Formula & Space group & System & Method & Remark & Result \\
\hline
polar orthorhombic (Pca21) HfO2 with Ba on 6.25% of the cation sites and compensating vacancies on 3.12% of the O sites & - & (001) film at -2% biaxial strain, one quasi-random Hf30Ba2O62 cell, single domain, axis 1 the long one and 3 along the polarization as counted from fluorite & GGA-PBEsol & not checked against measurements & elastic modulus C44 89 GPa; elastic modulus C55 87 GPa; elastic modulus C66 120 GPa \\
a-In–Ga–Zn–O with cation ratio In:Ga:Zn = 3:2:1 & - & In atom (bonded to 6 O; 3.08 Å from the defect) at interstitial H (charge -1; as H on metal; nearest metals In at 1.9 Å, In at 2.2 Å, In at 2.7 Å, In at 2.8 Å and Ga at 2.9 Å) & LAK on r2SCAN geometries & such values missed their lab check, which had only other elements; a learned potential made the glass; usually not the lowest form at this charge & ¹¹⁵In NQCC (C_Q) 168 MHz \\
diamond(100)-(2×1), with one H on each dimer atom & - & etch step (*C)2(*CH)CH + HF(g) → (*C)(*CH)CHF + *CH (HF breaking the C-C back bond), 1.01 nm² cell & HSE06-D3(BJ)//r2SCAN+rVV10 with a ωB97M-V cluster correction & r2SCAN+rVV10 missed its lab check on barriers & forward barrier from the adsorbed state 4.75 eV; transition-state energy relative to the separated reactants 4.65 eV; backward activation energy E$_{a}$,b 1.22 eV; overall activation energy (maximum energy increase from any state to any subsequent state) 4.75 eV \\
wurtzite GaN & P63mc & In on Ga's site next to a vacancy of N, charge 0, spin 1/2, about Cs symmetry, nucleus: Ga with 3 N at 1.95 Å, with the most spin & HSE06 hybrid DFT & the isotropic part lacks core polarization & gallium-69 contact hyperfine constant 1245 MHz; ⁶⁹Ga anisotropic hyperfine parameter b (A∥ = a + 2b) 57.0 MHz \\